Compound; Space group; System; Functional; Remark; Result
hexagonal lanthanum oxide; -; tin incorporated on the lanthanum sublattice (Sn(La)), charge 0, spin 1/2, about C3v symmetry, nucleus: La with 7 O at 2.40 to 2.74 Å, 5.63 Å from the atom with the most spin, mean of 3 alike; HSE; this charge is never the stable one; "net spin within the atom's Voronoi cell 0.002 electrons; atomic p spin population ρ_p (PAW sphere) 0.001 electrons; integrated d spin density inside the atomic PAW sphere 0.001 electrons"
4H-SiC; P63mc; vanadium (V, which isn't a vacancy) on Si's site next to a vacancy of C, 4H polytype, charge -2, spin 1/2, on the hexagonal site of C and the quasi-cubic site of Si, about Cs symmetry, nucleus: C with 3 Si at 1.84 to 1.86 Å and 1 V at 2.26 Å, 2.26 Å from the atom with the most spin; r²SCAN on HSE06 geometries; -; net spin within the atom's Voronoi cell 0.006 electrons
HfZrO₄ (HZO); Pc, #7; tungsten-silicon pair (W(Hf)–Si(Hf)), polar orthorhombic phase, Hf and Zr in alternate (001) planes, charge -1, spin 3/2, about C1 symmetry, nucleus: Si with 4 O at 1.65 to 1.68 Å, part of the defect, 3.91 Å from the atom with the most spin; r²SCAN on HSE06 geometries; -; net spin within the atom's Voronoi cell 0.002 electrons
monoclinic hafnium oxide; -; scandium-carbon pair (Sc(Hf)–C(O)), charge +1, spin 1, on the O site with 3 Hf at a mean 2.08 Å, about C1 symmetry, nucleus: C with 1 O at 1.32 Å, 1 Sc at 2.31 Å and 2 Hf at 2.45 to 2.46 Å, part of the defect and with the most spin; r²SCAN on HSE06 geometries; the ground state is unsure; net spin within the atom's Voronoi cell 1.204 electrons
beta-silicon nitride; P6₃/m, #176; silver incorporated on the silicon sublattice (Ag(Si)), charge 0, spin 3/2, about Cs symmetry, nucleus: Si with 4 N at 1.71 to 1.74 Å, 4.13 Å from the atom with the most spin, mean of 2 alike; DD-PBE0 on HSE06 geometries; -; net spin within the atom's Voronoi cell 0.006 electrons
ZrSiO₄ (zirconium silicate); I4₁/amd, #141; phosphorus-fluorine pair (P(Si)–F(O)), charge +1, spin 1/2, about Cs symmetry, nucleus: F with 2 Zr at 2.09 to 2.23 Å and 1 O at 2.40 Å, part of the defect, 2.65 Å from the atom with the most spin; PBEsol on HSE06 geometries; this charge is never the stable one; net spin within the atom's Voronoi cell 0.001 electrons
diamond-cubic Ge; Fd-3m; Cr on Ge's site, at the measured lattice, charge -1, spin 3/2, about C3v symmetry, nucleus: Ge with 3 Ge at 2.43 Å and 1 Cr at 2.45 Å, 2.45 Å from the atom with the most spin; PBEsol on HSE06 geometries; "may be spin-contaminated; sensitive to the k-mesh"; net spin within the atom's Voronoi cell -0.007 electrons
HfSiO₄ (hafnium silicate); I4₁/amd, #141; titanium-silicon pair (Ti(Hf)–Si(Hf)), charge -1, spin 1/2, about Cs symmetry, nucleus: Si with 4 O at 1.62 to 1.63 Å, 3.41 Å from the atom with the most spin; r²SCAN on HSE06 geometries; -; net spin within the atom's Voronoi cell 0.002 electrons
GaN (gallium nitride); -; fluorine-aluminum pair (F(N)–Al(Ga)), charge +1, spin 1/2, about Cs symmetry, nucleus: Ga with 4 N at 1.94 to 1.95 Å, 3.13 Å from the atom with the most spin, mean of 2 alike; HSE; this charge is never the stable one; "net spin within the atom's Voronoi cell 0.008 electrons; atomic s spin population ρ_s (PAW sphere) 0.003 electrons; atomic p spin population ρ_p (PAW sphere) 0.003 electrons; integrated d spin density inside the atomic PAW sphere 0.002 electrons"
baddeleyite (zirconia); -; nitrogen-fluorine pair (N(O)–F(O)), charge +1, spin 1/2, on the O site with 3 Zr at a mean 2.09 Å and the O site with 3 Zr at a mean 2.09 Å, about C1 symmetry, nucleus: Zr with 5 O at 2.05 to 2.22 Å, 1 N at 2.13 Å and 1 F at 2.35 Å, 2.13 Å from the atom with the most spin; PBEsol on HSE06 geometries; this charge is never the stable one; net spin within the atom's Voronoi cell -0.004 electrons
diamond (carbon); -; vacancy-tin pair (V(C)–Sn(C)), charge 0, spin 1, about D3d symmetry, nucleus: C with 4 C at 1.52 to 1.55 Å, 2.4 Å from the atom with the most spin, mean of 12 alike; r²SCAN on HSE06 geometries; -; net spin within the atom's Voronoi cell 0.017 electrons
zinc-blende SiGe; F-43m, #216; palladium incorporated on the silicon sublattice (Pd(Si)), an ordered alloy, charge -1, spin 1/2, about C1 symmetry, nucleus: Ge with 3 Si at 2.36 to 2.40 Å and 1 Pd at 2.39 Å, 2.39 Å from the atom with the most spin; r²SCAN on HSE06 geometries; "not the lowest state that a search found; the ground state is unsure; sensitive to the k-mesh"; net spin within the atom's Voronoi cell 0.090 electrons
cassiterite (tin dioxide); -; indium-fluorine pair (In(Sn)–F(O)), charge +1, spin 1/2, about Cs symmetry, nucleus: Sn with 6 O at 2.05 to 2.08 Å, 4.87 Å from the atom with the most spin, mean of 2 alike; HSE; -; net spin within the atom's Voronoi cell 0.000 electrons
rutile titanium dioxide; P4₂/mnm, #136; technetium incorporated on the titanium sublattice (Tc(Ti)), charge 0, spin 3/2, about D2h symmetry, nucleus: Ti with 6 O at 1.93 to 2.00 Å, 2.98 Å from the atom with the most spin, mean of 2 alike; DD-PBE0 on HSE06 geometries; -; net spin within the atom's Voronoi cell 0.015 electrons
GaP (gallium phosphide); -; vacancy-silicon pair (V(P)–Si(Ga)), charge -1, spin 1/2, about C1 symmetry, nucleus: Ga with 4 P at 2.36 to 2.37 Å, 3.99 Å from the atom with the most spin; r²SCAN on HSE06 geometries; a lower, rearranged state exists; net spin within the atom's Voronoi cell 0.024 electrons
cubic indium oxide; -; molybdenum-gallium pair (Mo(In)–Ga(In)), charge +1, spin 1, on the In site with 6 O at a mean 2.18 Å and the In site with 6 O at a mean 2.19 Å, about C1 symmetry, nucleus: Mo with 6 O at 2.00 to 2.17 Å, part of the defect and with the most spin; r²SCAN on HSE06 geometries; -; net spin within the atom's Voronoi cell 1.588 electrons